DFT results

LDA predicts that HfRh2P2 in #164 has a near-Fermi-level density of states (DOS, window half-width ≈ 0.4 eV) of 0.512 states/eV per atom.
PBEsol+D3(BJ) gives Ag4Au2InSn in P3m1 (2 + 2 superlattice) a near-Fermi-level density of states (DOS, window half-width ≈ 0.4 eV) of 0.321 states/eV per atom.
r2SCAN gives Ni2TeSe3S3 in #157 ((1,1) superlattice) a near-Fermi-level density of states (DOS, window half-width ≈ 0.4 eV) of 0.513 states/eV per atom.
PBEsol predicts that V2CGe in #194 has a near-Fermi-level density of states (DOS, window half-width ≈ 0.4 eV) of 0.663 states/eV per atom.
LDA predicts that FeCo2Pt2Pd3 in #107 ((1,1) superlattice) has a near-Fermi-level density of states (DOS, window half-width ≈ 0.4 eV) of 1.011 states/eV per atom, a spin polarization ratio near the Fermi energy of -37.63 % and a largest single-site spin moment (m_max) of 2.929 μB.
LDA predicts that Ti4ZnRh in #129 ((2,2) superlattice) has a near-Fermi-level density of states (DOS, window half-width ≈ 0.4 eV) of 0.779 states/eV per atom.
r2SCAN predicts that MoWCr10 in Pmmm (1 + 1 superlattice) has a near-Fermi-level density of states (DOS, window half-width ≈ 0.4 eV) of 0.673 states/eV per atom.
r2SCAN gives Co4ZrTiSi4 in #123 ((1,1) superlattice) a near-Fermi-level density of states (DOS, window half-width ≈ 0.4 eV) of 0.524 states/eV per atom.